First-principles data

Within r²SCAN on HSE06 geometries, the (In_Si + Fe_i) complex in c-Si (charge 0, spin 3/2, about C2v symmetry, nucleus: Si with 4 Si at 2.35 to 2.36 Å, 5.95 Å from the atom with the most spin, mean of 2 alike) is found to have a net unpaired spin inside the atomic Voronoi polyhedron of 0.017 electrons.
A vacancy of Si next to interstitial O in beta-Si3N4 (P63/m) (charge +3, spin 1/2, about C1 symmetry, nucleus: Si with 4 N at 1.71 to 1.77 Å, 2.68 Å from the atom with the most spin) was studied in r²SCAN on HSE06 geometries, where its net unpaired spin inside the atomic Voronoi polyhedron equals 0.019 electrons.
Within DD-PBE0 on HSE06 geometries, the Si_C defect in 4H-SiC (4H polytype, charge +1, spin 1/2, on the quasi-cubic site of C, about C1 symmetry, nucleus: Si with 3 C at 1.85 to 1.88 Å and 1 Si at 2.20 Å, 2.2 Å from the atom with the most spin) is found to have a net unpaired spin inside the atomic Voronoi polyhedron of 0.076 electrons.
The Ni_Hf defect in baddeleyite-type HfO2 (charge -2, spin 1, about C1 symmetry, nucleus: Hf with 7 O at 1.97 to 2.28 Å, 3.78 Å from the atom with the most spin) was studied in PBEsol on HSE06 geometries, where its net unpaired spin inside the atomic Voronoi polyhedron equals 0.006 electrons.
The (C_Si + O_i) complex in alpha-quartz SiO2 (No. 154) (charge +1, spin 1/2, about C1 symmetry, nucleus: Si with 4 O at 1.61 to 1.62 Å, 2.97 Å from the atom with the most spin) was studied in PBEsol on HSE06 geometries, where its net unpaired spin inside the atomic Voronoi polyhedron equals 0.000 electrons.
The (Va_In + Va_P) complex in zinc-blende InP (charge +1, spin 1/2, about Cs symmetry, nucleus: P with 4 In at 2.56 Å, 4.09 Å from the atom with the most spin, mean of 2 alike) was studied in PBEsol on HSE06 geometries, where its net unpaired spin inside the atomic Voronoi polyhedron equals 0.048 electrons.